Calculated properties

InGaZnO4 with an amorphous structure, In atom (bonded to 6 O; 3.23 Å from the defect) at an O vacancy holding one H (charge -1; as H on metal; the missing O was bonded to 2 Ga and 1 Zn; nearest metals In at 2.0 Å, In at 2.1 Å, In at 2.4 Å, Ga at 2.8 Å and Ga at 3.5 Å)
functional: HSE06 on r2SCAN geometries
remark: such values missed their lab check, which had only other elements; a learned potential made the glass; it may ionize in a larger cell; metals trap two of the electrons, and in HSE06 such forms are almost never as stable as charge +1
quadrupole coupling C_Q of ¹¹⁵In: 177 MHz

amorphous 2:1:1 indium-gallium-zinc oxide, In atom (neighbours O at 2.10, 2.12, 2.12, 2.23, 2.42 and 2.52 Å; nearest metal Zn at 3.27 Å; 3.18 Å from the defect) at interstitial H (charge +1; as a hydroxyl; nearest metals Zn at 2.5 Å, In at 2.7 Å, In at 2.8 Å, In at 3.2 Å and In at 3.2 Å)
functional: HSE06 on r2SCAN geometries
remark: such values missed their lab check, which had only other elements; a learned potential made the glass
quadrupole coupling C_Q of ¹¹⁵In: -135 MHz
field-gradient asymmetry η: 0.76

amorphous 5:1:3 indium-gallium-zinc oxide, In atom (bonded to 5 O; 3.28 Å from the defect) at interstitial H (charge -1; as H on metal; nearest metals Zn at 1.7 Å, Zn at 1.8 Å, Zn at 1.9 Å, In at 3.3 Å and In at 3.3 Å)
functional: LAK on r2SCAN geometries
remark: such values missed their lab check, which had only other elements; a learned potential made the glass; usually not the lowest form at this charge
quadrupole coupling C_Q of ¹¹⁵In: -271 MHz

non-crystalline In-Zn oxide of metal composition In:Zn = 2:1, In atom (bonded to 6 O; 3.42 Å from the defect) at an O vacancy holding one H (charge -1; as H on metal; the missing O was bonded to 3 In and 1 Zn; nearest metals In at 1.8 Å, In at 2.0 Å, Zn at 2.1 Å, In at 3.2 Å and In at 3.4 Å)
functional: HSE06 on r2SCAN geometries
remark: such values missed their lab check, which had only other elements; a learned potential made the glass; it may ionize in a larger cell; metals trap two of the electrons, and in HSE06 such forms are almost never as stable as charge +1; includes a lasting rearrangement of the glass
quadrupole coupling C_Q of ¹¹⁵In: 154 MHz

amorphous In-Ga-Zn oxide (In:Ga:Zn = 3:1:1), In atom (bonded to 6 O; to 4 O without the defect; 3.91 Å from the defect) at interstitial H (charge -1; as a hydroxyl; nearest metals In at 2.5 Å, In at 2.6 Å, In at 2.7 Å, Zn at 2.8 Å and In at 2.8 Å)
functional: HSE06 on r2SCAN geometries
remark: such values missed their lab check, which had only other elements; a learned potential made the glass; metals trap two of the electrons, and in HSE06 such forms are almost never as stable as charge +1; includes a lasting rearrangement of the glass; the sign means little, as η is near 1
quadrupole coupling C_Q of ¹¹⁵In: 136 MHz

amorphous 2:1:2 indium-gallium-zinc oxide, In atom (bonded to 6 O; 3.56 Å from the defect) at an O vacancy holding one H (charge +1; as H on metal; the missing O was bonded to 1 In, 1 Ga and 2 Zn; nearest metals Zn at 2.0 Å, Zn at 2.0 Å, Ga at 2.2 Å, In at 2.9 Å and Zn at 3.1 Å)
functional: DFT-r2SCAN
remark: such values missed their lab check, which had only other elements; a learned potential made the glass; includes a lasting rearrangement of the glass
quadrupole coupling C_Q of ¹¹⁵In: 232 MHz
field-gradient asymmetry η: 0.50

amorphous 10:1:1 indium-gallium-zinc oxide, In atom (bonded to 5 O; to 6 O without the defect; 2.24 Å from the defect) at an O vacancy holding one H (charge -1; as H on metal; the missing O was bonded to 3 In; nearest metals Ga at 1.6 Å, In at 2.1 Å, In at 2.1 Å, In at 2.2 Å and In at 3.9 Å)
functional: HSE06 on r2SCAN geometries
remark: such values missed their lab check, which had only other elements; a learned potential made the glass; it may ionize in a larger cell; metals trap two of the electrons, and in HSE06 such forms are almost never as stable as charge +1
quadrupole coupling C_Q of ¹¹⁵In: -269 MHz

amorphous In-Ga-Zn oxide (In:Ga:Zn = 1:3:2), In atom (bonded to 5 O; 3.98 Å from the defect) at an O vacancy holding two H (charge +2; as one H on metal and a hydroxyl; the missing O was bonded to 2 In, 1 Ga and 1 Zn; nearest metals Ga at 1.7 Å, In at 2.2 Å, Zn at 2.6 Å, In at 2.7 Å and Ga at 3.7 Å)
functional: HSE06 on r2SCAN geometries
remark: such values missed their lab check, which had only other elements; a learned potential made the glass
quadrupole coupling C_Q of ¹¹⁵In: -98 MHz

In2O3 with an amorphous structure, In atom (bonded to 6 O; 3.70 Å from the defect) at an O vacancy (charge 0; the missing O was bonded to 3 In; nearest metals In at 1.5 Å, In at 1.8 Å, In at 3.0 Å, In at 3.6 Å and In at 3.7 Å)
functional: LAK on r2SCAN geometries
remark: such values missed their lab check, which had only other elements; a learned potential made the glass
quadrupole coupling C_Q of ¹¹⁵In: 106 MHz